Computed values

According to HISS, AsSSc [#129] has a calculated bandgap of 0.00 eV.

According to DFT-HSE06, a (100)-cut slab of Sn₂YZn (with a thickness of about 9 Å) has a calculated bandgap of 0.00 eV.